First-principles data

crystal  symmetry  case  functional  result
K5Ba3Nb4Mo4O24  C2  double counting: following, bands: r2scan, kelvin: 600  r2SCAN+DMFT at 600 K, paramagnetic  paramagnet's gap by DMFT 0.0 eV
Mo₂N₃  Cmc2₁  double counting: following, bands: r2scan, kelvin: 600  r2SCAN+DMFT at 600 K, paramagnetic  paramagnet's gap by DMFT 0.0 eV; mass enhancement by DMFT 1.10; electronic heat capacity coefficient γ by DMFT, per formula unit 6.7 mJ/(mol K²); paramagnet's largest lasting local moment along one axis by DMFT 0.10 μB; largest instantaneous local moment along one axis by DMFT 1.68 μB
Fe3Ni2Si3  P63/mcm  double counting: fixed, bands: r2scan, kelvin: 600  r2SCAN+DMFT at 600 K with a fixed double counting, paramagnetic  paramagnet's gap by DMFT 0.0 eV; paramagnet's largest lasting local moment along one axis by DMFT 0.68 μB; largest instantaneous local moment along one axis by DMFT 1.84 μB
Ag₂Cu₃O₆  P1̄  double counting: following, bands: r2scan, kelvin: 600  r2SCAN+DMFT at 600 K, paramagnetic  paramagnet's gap by DMFT 0.0 eV; electronic heat capacity coefficient γ by DMFT, per formula unit 15.0 mJ/(mol K²); paramagnet's largest lasting local moment along one axis by DMFT 0.12 μB; largest instantaneous local moment along one axis by DMFT 0.85 μB
Zr₂Nb₅WFe₁₁  P6̄m2  double counting: fixed, bands: pbesol, kelvin: 600  PBEsol+DMFT at 600 K with a fixed double counting, paramagnetic  paramagnet's gap by DMFT 0.0 eV; mass enhancement by DMFT 2.08; electronic heat capacity coefficient γ by DMFT, per formula unit 199.6 mJ/(mol K²); paramagnet's largest lasting local moment along one axis by DMFT 1.02 μB; largest instantaneous local moment along one axis by DMFT 2.06 μB
ScCoGe  P6̄2m  double counting: fixed, kelvin: 600  PBEsol+DMFT at 600 K with a fixed double counting, paramagnetic  paramagnet's gap by DMFT 0.0 eV; mass enhancement by DMFT 1.60; electronic heat capacity coefficient γ by DMFT, per formula unit 7.5 mJ/(mol K²); paramagnet's largest lasting local moment along one axis by DMFT 0.40 μB; largest instantaneous local moment along one axis by DMFT 1.50 μB
ScFeSi  P6̄2m  double counting: fixed, bands: pbesol, kelvin: 600  PBEsol+DMFT at 600 K with a fixed double counting, paramagnetic  paramagnet's gap by DMFT 0.0 eV; mass enhancement by DMFT 2.33; electronic heat capacity coefficient γ by DMFT, per formula unit 27.9 mJ/(mol K²); paramagnet's largest lasting local moment along one axis by DMFT 1.23 μB; largest instantaneous local moment along one axis by DMFT 2.08 μB
Ni₃Pd₁₃  Amm2  -  r2SCAN+DMFT at 600 K with a fixed double counting, paramagnetic  paramagnet's gap by DMFT 0.0 eV; largest instantaneous local moment along one axis by DMFT 1.07 μB; paramagnet's largest lasting local moment along one axis by DMFT 0.75 μB